DFT results

When a Ga atom (bonded to 4 O; 3.14 Å from the defect) at interstitial H (charge -1; as a hydroxyl; nearest metals Ga at 2.5 Å, Ga at 2.6 Å, In at 2.8 Å, In at 3.0 Å and In at 3.1 Å) in amorphous In-Ga-O with In:Ga = 1:2 is calculated with HSE06 on r²SCAN geometries (remark: such values missed their lab check; a learned potential made the glass; metals trap two of the electrons, and in HSE06 such forms are almost never as stable as charge +1; includes a lasting rearrangement of the glass), the ⁷¹Ga quadrupolar coupling constant C_Q is 14.1 MHz. When a Ga atom (bonded to 4 O at 1.81 to 1.92 Å) in amorphous Ga-Zn-O with Ga:Zn = 5:1 (pristine, quenched model 8) is calculated with LAK on r²SCAN geometries (remark: such values missed their lab check; a learned potential made the glass), the ⁷¹Ga quadrupolar coupling constant C_Q is 15.4 MHz. When a Ga atom (bonded to 4 O; to 5 O without the defect; 2.39 Å from the defect) at an O vacancy holding two H (charge +2; as one H on metal and a hydroxyl; the missing O was bonded to 3 Ga and 1 Zn; nearest metals Ga at 1.8 Å, Ga at 2.0 Å, Ga at 2.4 Å, Zn at 2.7 Å and Ga at 3.5 Å) in amorphous In-Ga-Zn oxide (In:Ga:Zn = 1:4:1) is calculated with HSE06 on r²SCAN geometries (remark: such values missed their lab check; a learned potential made the glass), the ⁷¹Ga quadrupolar coupling constant C_Q is 11.4 MHz. When a Ga atom (bonded to 4 O; 3.55 Å from the defect) at interstitial H (charge -1; as a hydroxyl; nearest metals Zn at 2.4 Å, Zn at 2.4 Å, Zn at 2.4 Å, Ga at 2.6 Å and In at 2.7 Å) in amorphous In-Ga-Zn oxide (In:Ga:Zn = 1:3:2) is calculated with LAK on r²SCAN geometries (remark: such values missed their lab check; a learned potential made the glass; metals trap two of the electrons, and in HSE06 such forms are almost never as stable as charge +1; includes a lasting rearrangement of the glass), the ⁷¹Ga quadrupolar coupling constant C_Q is -20.8 MHz. We ran HSE06 on r²SCAN geometries on a Ga atom (bonded to 4 O; 3.84 Å from the defect) (the higher in coupling of 2 such) at an O vacancy with one H 2.5 Å away (charge -1; as H on metal; the missing O was bonded to 2 Ga and 2 Zn; the metals nearest to the vacant site are Zn at 1.6 Å, Ga at 2.1 Å, Ga at 2.2 Å, Zn at 2.4 Å and Ga at 3.6 Å) in amorphous Ga-Zn oxide (Ga:Zn = 2:1) (remark: such values missed their lab check; a learned potential made the glass; metals trap two of the electrons; the sign means little, as η is near 1) and found that its ⁷¹Ga quadrupolar coupling constant C_Q is -18.5 MHz. When a Ga atom (bonded to 5 O; 3.37 Å from the defect) at an O vacancy holding one H (charge -1; as H on metal; the missing O was bonded to 1 In and 2 Ga; nearest metals Ga at 1.7 Å, In at 1.9 Å, Ga at 2.1 Å, Ga at 3.1 Å and Ga at 3.6 Å) in amorphous In-Ga-O with In:Ga = 1:5 is calculated with r²SCAN (remark: such values missed their lab check; a learned potential made the glass; metals trap two of the electrons, and in HSE06 such forms are almost never as stable as charge +1), the ⁷¹Ga quadrupolar coupling constant C_Q is -11.6 MHz and the η (EFG) is 0.41. When a Ga atom (bonded to 5 O; 3.90 Å from the defect) at interstitial H (charge -1; as H on metal; nearest metals Ga at 1.6 Å, Ga at 2.3 Å, Ga at 2.5 Å, Ga at 2.7 Å and Ga at 3.0 Å) in a-InGaZnO (In:Ga:Zn = 2:3:1) is calculated with HSE06 on r²SCAN geometries (remark: such values missed their lab check; a learned potential made the glass; usually not the lowest form at this charge), the ⁷¹Ga quadrupolar coupling constant C_Q is -11.8 MHz. When a Ga atom (bonded to 5 O; to 4 O without the defect; 2.59 Å from the defect) at interstitial H (charge -1; as a hydroxyl; nearest metals Zn at 2.4 Å, Zn at 2.4 Å, Zn at 2.4 Å, Ga at 2.6 Å and In at 2.7 Å) in a-InGaZnO (In:Ga:Zn = 5:1:6) is calculated with r²SCAN (remark: such values missed their lab check; a learned potential made the glass; it may ionize in a larger cell; metals trap two of the electrons, and in HSE06 such forms are almost never as stable as charge +1; includes a lasting rearrangement of the glass), the ⁷¹Ga quadrupolar coupling constant C_Q is -18.6 MHz and the η (EFG) is 0.53. When a Ga atom (neighbours O at 1.90, 1.90, 1.95, 1.95 and 1.96 Å; nearest metal Ga at 2.97 Å; 3.22 Å from the defect) at interstitial H (charge +1; as a hydroxyl; nearest metals Ga at 2.5 Å, Ga at 2.5 Å, Ga at 2.7 Å, Ga at 2.9 Å and Ga at 3.1 Å) in am-Ga2O3 is calculated with LAK on r²SCAN geometries (remark: such values missed their lab check; a learned potential made the glass), the ⁷¹Ga quadrupolar coupling constant C_Q is -6.4 MHz and the η (EFG) is 0.50. When a Ga atom (bonded to 4 O; 3.49 Å from the defect) at an O vacancy holding one H (charge -1; as H on metal; the missing O was bonded to 2 Ga and 1 Zn; nearest metals Ga at 1.9 Å, Zn at 2.1 Å, Ga at 2.6 Å, Zn at 3.0 Å and Zn at 3.1 Å) in amorphous Ga-Zn oxide (Ga:Zn = 1:1) is calculated with r²SCAN (remark: such values missed their lab check; a learned potential made the glass; metals trap two of the electrons), the ⁷¹Ga quadrupolar coupling constant C_Q is 16.8 MHz and the η (EFG) is 0.79. We ran LAK on r²SCAN geometries on a Ga atom (bonded to 5 O; 2.77 Å from the defect) (the lower in coupling of 2 such) at interstitial H (charge +1; as a hydroxyl; nearest metals Ga at 2.3 Å, In at 2.6 Å, Ga at 2.8 Å, Ga at 2.8 Å and Ga at 2.9 Å) in a-InGaZnO (In:Ga:Zn = 1:2:1) (remark: such values missed their lab check; a learned potential made the glass) and found that its ⁷¹Ga quadrupolar coupling constant C_Q is -21.6 MHz. We ran r²SCAN on a Ga atom (bonded to 4 O; to 5 O without the defect; 2.68 Å from the defect) at interstitial H (charge +1; as a hydroxyl; nearest metals Ga at 2.5 Å, In at 2.5 Å, Ga at 2.7 Å, In at 2.7 Å and Ga at 3.0 Å) in amorphous In-Ga-O with In:Ga = 3:1 (remark: such values missed their lab check; a learned potential made the glass; includes a lasting rearrangement of the glass) and found that its ⁷¹Ga quadrupolar coupling constant C_Q is 19.5 MHz and its η (EFG) is 0.55.